When AuCu2InSn4 (space group P-3m1) is calculated with HSE03, the calculated band-gap energy is 0.00 eV. We ran r²SCAN on substitutional Si on the Ga site in GaAuZr (space group Pnma, #62) (1 in 8) and found that its lattice parameter a is 6.751 Å, its b-axis lattice constant is 4.054 Å, its unit-cell parameter c is 7.867 Å, its average bond length at the dopant site (9 nearest neighbors) is 2.734 Å and its relative change in volume per atom is -0.451 %. We ran r2SCAN+rVV10 on AlZnFe2(100) (space group I-4m2, #119) (3.6 Å film) and found that its magnetization M is 1.20 μB/atom. When Ga2CuBa(001) (space group Cmcm, #63) (10.6 Å film) is calculated with SOGGA (remark: doubtful), the D(E) averaged from about 0.2 eV below to about 0.2 eV above EF is 0.588 states/eV per atom. When substitutional Li on the Mg site in Zn2HfMg (space group Fm-3m, #225) (1 in 8) is calculated with PBEsol, the D(E) averaged from about 0.4 eV below to about 0.4 eV above EF is 0.313 states/eV per atom. We ran HSE06 on a neutral Ba-on-La antisite in Ba3LaAg4 (space group P4/mmm) (32-atom cell) and found that its D(E) averaged from about 0.4 eV below to about 0.4 eV above EF is 0.735 states/eV per atom. When Pt2MoW (space group P4/mmm, #123) is calculated with PBEsol, the D(E) averaged from about 0.4 eV below to about 0.4 eV above EF is 0.793 states/eV per atom. We ran r2SCAN+SOC on substitutional Cd on the Pd site (5-fold site) in TiPd3La2Ge4 (space group C222, #21) (1 in 9) (remark: doubtful: it includes the strain energy of another functional's geometry) and found that its substitutional energy is 1.47 eV. When CdPbSe2(10-10) (space group P63mc, #186) (3.7 Å film) is calculated with HSE06@PBE, the calculated band-gap energy is 1.88 eV. When SnGe11 (space group Pmm2, #25) is calculated with optB88-vdW, the D(E) averaged from about 0.4 eV below to about 0.4 eV above EF is 0.054 states/eV per atom. We ran HSE06 on GaNi2Ti(110) (space group P4/mmm, #123) (6.4 Å film) and found that its workfunction is 4.45 eV. When ZnZr2N(11-20) (space group R-3m, #166) (4.9 Å film) is calculated with HSE06, the workfunction is 3.54 eV. When AgNa2Cl3(001) (space group Immm, #71) (11.7 Å film) is calculated with PBEsol+D3(BJ), the ionization potential is 4.79 eV. We ran PBEsol on Fe4MoV5 (space group P4/mmm, #123) and found that its minimum optical phonon frequency ω_min at the Γ point (imaginary modes negative) is 65.59 cm^-1. We ran HSE06 on N substituting for O (5-fold site) in Na2BaMgP2O8 (space group P-3) (1 in 24) and found that its calculated largest energy gap near the Fermi level is 3.740 eV, its calculated HOMO-LUMO gap is 1.913 eV, its total spin magnetic moment of the cell is 1 μ_B and its largest local spin magnetic moment μ_spin is 0.552 μ_B. We ran PET-OMat-S (machine-learned potential) on Pd4RhY5 (space group P4/mmm, #123) and found that its volume is 21.4 Å³/atom. We ran PET-OMat-S (machine-learned potential) on Zn3Zr2(100) (space group Fdd2, #43) (4.6 Å film) and found that its surface energy σ is 1.37 J m⁻². We ran r²SCAN on Au8V(110) (space group I4/mmm, #139) (12.3 Å film) (remark: not the ground state) and found that its average nearest-neighbor distance ⟨dNN⟩ is 2.829 Å, its slab thickness between the outermost nuclei is 10.35 Å and its minimum nearest-neighbour distance is 2.800 Å. When CuRuSr2O6 (space group I4/m, #87) is calculated with MACE-MPA-0 (machine-learned potential), the G_VRH is 37.57 GPa, the Hill-averaged Young's modulus is 101.9 GPa, the elastic stiffness coefficient c11 is 194.3 GPa, the elastic stiffness coefficient c12 is 68.82 GPa, the elastic stiffness coefficient c13 is 104.3 GPa and the elastic stiffness coefficient c33 is 128.2 GPa. When ZrScP2(110) (space group P4/mmm, #123) (10.5 Å film) is calculated with HSE06, the D(E) averaged from about 0.2 eV below to about 0.2 eV above EF is 0.220 states/eV per atom. We ran PBEsol on a neutral Si-on-Pt antisite (next to 4 Si) in Pt7Sc3Si4 (space group P-1, #2) (28-atom cell) and found that its D(E) averaged from about 0.4 eV below to about 0.4 eV above EF is 0.453 states/eV per atom. We ran PBEsol on Ru2Zr3Si4(010) (space group C2/m, #12) (4.0 Å film) and found that its D(E) averaged from about 0.2 eV below to about 0.2 eV above EF is 0.846 states/eV per atom. We ran B3LYP on substitutional Pb on the Sn site (next to 1 Ge and 3 Si) in Si8Ge3Sn5 (space group P1, #1) (1 in 10) and found that its calculated largest energy gap near the Fermi level is 0.769 eV and its calculated HOMO-LUMO gap is 0.769 eV. We ran HISS on Cu7SrO12 (space group Im-3, #204) and found that its D(E) averaged from about 0.4 eV below to about 0.4 eV above EF is 0.186 states/eV per atom.